At the r2SCAN+SOC level, orthorhombic SrCuZn2Ga (Imm2, No. 44) shows a density of states within about 0.2 eV of the Fermi level of 0.472 states/eV per atom.
At the vdW-DF-cx level, CaIrSi3 (I4mm) shows a density of states within about 0.2 eV of the Fermi level of 0.378 states/eV per atom.
At the GGA-PBEsol level, V4SnN2O (P-6m2) shows a density of states within about 0.2 eV of the Fermi level of 0.938 states/eV per atom, a shear modulus (Hill average) of 42.78 GPa, a Young's modulus (Hill average) of 120.0 GPa, an elastic constant C11 of 252.0 GPa, an elastic constant C12 of 209.6 GPa and an elastic constant C13 of 146.4 GPa.
At the LDA (VWN) level, L12 NbIr3 (+2.25% biaxial strain in the (001) plane) shows a density of states within about 0.2 eV of the Fermi level of 0.445 states/eV per atom and a mean Fermi velocity of 5.727 10⁵ m/s.
According to r²SCAN, tetragonal Ti2ZnSn (P4/mmm, No. 123) (on the lattice of Ti2ZnAl) has a density of states within about 0.2 eV of the Fermi level of 0.753 states/eV per atom, a mean Fermi velocity of 3.362 10⁵ m/s, a Drude plasma energy (mean over directions) of 4.228 eV, a Drude plasma energy (in the basal plane) of 4.628 eV, a Drude plasma energy (along c) of 3.287 eV and a resistivity times mean free path, ρλ (mean over directions) of 10.75 10⁻¹⁶ Ω m².
At the vdW-DF3-opt1 level, Mg4NiGa (I422) shows a density of states within about 0.2 eV of the Fermi level of 0.383 states/eV per atom.
At the HSE03 level, cubic HfV4W (F-43m, No. 216) shows a density of states within about 0.2 eV of the Fermi level of 1.307 states/eV per atom.
At the vdW-DF-C09 level, monoclinic SrMgYWO6 (Cm, No. 8) (on the lattice of CaMgYWO6) shows a density of states within about 0.2 eV of the Fermi level of 0.524 states/eV per atom.
According to LDA, HfAsBi (P4/nmm) has a density of states within about 0.2 eV of the Fermi level of 0.286 states/eV per atom.
At the GGA-PBEsol level, tetragonal LaRh2Zn4 (I4/mmm, No. 139) (on the lattice of LaRh2Cu4) shows a density of states within about 0.2 eV of the Fermi level of 0.569 states/eV per atom.
At the GGA-PBEsol level, Y2Fe4Si3Ge (Amm2) (+2.4% biaxial strain in the (001) plane, other dimensions held) shows a density of states within about 0.2 eV of the Fermi level of 0.872 states/eV per atom, an energy relative to the unstrained cell of 17.26 meV/atom and a mean in-plane stress, positive in tension of 7.593 GPa.
At the WC level, monoclinic AuAsTe4 (C2/m, No. 12) (+1.5% uniaxial strain along [100]) shows a density of states within about 0.2 eV of the Fermi level of 0.519 states/eV per atom, an energy relative to the unstrained cell of 0.652 meV/atom and a uniaxial stress, positive in tension of 0.547 GPa.
According to HSE03, tetragonal ZrAgGa5 (P4/mmm, No. 123) has a density of states within about 0.2 eV of the Fermi level of 0.285 states/eV per atom.
At the HSE06 level, cubic VCu3 (Fm-3m, No. 225) shows a density of states within about 0.2 eV of the Fermi level of 0.372 states/eV per atom and a mean Fermi velocity of 3.997 10⁵ m/s.
According to AM05, monoclinic Pb3Se4 (C2/m, No. 12) (on the lattice of Sn3Se4) has a density of states within about 0.2 eV of the Fermi level of 0.459 states/eV per atom.
According to GGA-PBEsol, La2Sn2Te (R-3m) has a density of states within about 0.2 eV of the Fermi level of 0.432 states/eV per atom, a Drude plasma energy (mean over directions) of 3.508 eV, a Drude plasma energy (in the basal plane) of 4.056 eV, a Drude plasma energy (along c) of 2.005 eV, a resistivity times mean free path, ρλ (mean over directions) of 24.25 10⁻¹⁶ Ω m² and a resistivity times mean free path, ρλ (in the basal plane) of 18.42 10⁻¹⁶ Ω m².